Simulation summary

Ba2SrW2O9 (R-3m) (+2.25% shear strain between [1-100] and [0001]) was studied in PET-OMat-S (machine-learned potential), where its elastic strain energy equals 1.146 meV per atom and its shear stress σ_s equals 1.126 GPa.